Simulation summary

Formula; Case; Theory; Remark; Reaction enthalpy at 298 K [eV]
reaction Ni(CH2CHCH2)Cp(g) + 2 SiH3N(CH3)2(g) → NiSi2(s) + 2 CH3NCH2(g) + 4 C2H2(g) + 5 H2(g); -; ωB97M-V with measured sublimation enthalpies and rev-vdW-DF2's formation energy of the solid; this method missed its lab check; 8.22
reaction Rh(C2H4)2(acac)(g) + 3 (CH3)2NNH2(g) → Rh(s) + 3 CH3NCH2(g) + 2 C2H4(g) + 3 HCN(g) + 2 CO(g) + 13/2 H2(g); acac: acetylacetonate; ωB97M(2) with measured sublimation enthalpies; the same calculation in ωB97M-V missed its lab check; 6.00
reaction Ir(acac)(CO)2(g) + 15/4 O2(g) → Ir(s) + 3 CO2(g) + 4 CO(g) + 2 H2(g) + 3/2 H2O(g); acac: acetylacetonate; CCSD(T) with measured sublimation enthalpies; -; -13.71
reaction Mo((CH3)3CN)2(N(CH3)2)2(g) + 4 O2(g) → Mo(s) + 2 CH3C(CH2)CH3(g) + 4 CO2(g) + 7 H2(g) + 2 N2(g); -; ωB97M-V with measured sublimation enthalpies; this method missed its lab check; -15.64
the reaction Ru(acac)2(CO)2(g) + 3/2 CH3OH(g) → Ru(s) + Hacac(g) + 3 CH3CHO(g) + 5/2 CO(g); Hacac: acetylacetone (enol), acac: acetylacetonate; ωB97M(2) with measured sublimation enthalpies; the same calculation in ωB97M-V missed its lab check; 2.77
the reaction 7 Al(C2H5)3(g) + TiF4(g) → Al3Ti(s) + 4 Al(C2H5)2F(g) + 13 C2H4(g) + 13/2 H2(g); -; ωB97M-V with measured sublimation enthalpies and rev-vdW-DF2's formation energy of the solid; this method missed its lab check; 8.47
reaction 2 Ru(C6H6)(chd)(g) + 3 SiH2I2(g) → Ru2Si3(s) + 4 C6H6(g) + 5 H2(g) + 3 I2(g); chd: 1,3-cyclohexadiene; ωB97M(2) with measured sublimation enthalpies and rev-vdW-DF2's formation energy of the solid; the same calculation in ωB97M-V missed its lab check; -0.03
reaction RhF6(g) + Al(CH3)3(g) + 3 H2(g) → RhAl(s) + 3 CH3(g) + 6 HF(g); -; ωB97M(2) with measured sublimation enthalpies and rev-vdW-DF2's formation energy of the solid; the same calculation in ωB97M-V missed its lab check; -6.60
the reaction Pt(acac)2(g) + 3 SiH2I2(g) → PtSi(s) + 2 CH3C(O)CHCCH2(g) + 2 SiI2(g) + H2(g) + 2 H2O(g) + 2 HI(g); acac: acetylacetonate; CCSD(T) with measured sublimation enthalpies and rev-vdW-DF2's formation energy of the solid; -; 4.24
net ALD reaction Mo(C6H6)2(g) + 4 Si2Cl6(g) → MoSi2(s) + 6 SiCl4(g) + 2 C6H6(g); -; ωB97M-V with measured sublimation enthalpies and rev-vdW-DF2's formation energy of the solid; this method missed its lab check; -4.40
reaction Sc(MeCp)3(g) + 3 Al(C2H5)3(g) → Al3Sc(s) + 3 cyclo[C(CH2)CHCHCHCH](g) + 9 C2H4(g) + 6 H2(g); -; ωB97M-V with measured sublimation enthalpies and rev-vdW-DF2's formation energy of the solid; this method missed its lab check; 12.98
reaction Nb(CH3)3Cl2(g) + 7 SiH4(g) → NbSi2(s) + 3 SiH3CH3(g) + 2 SiH3Cl(g) + 13/2 H2(g); -; CCSD(T) with measured sublimation enthalpies and rev-vdW-DF2's formation energy of the solid; -; -4.85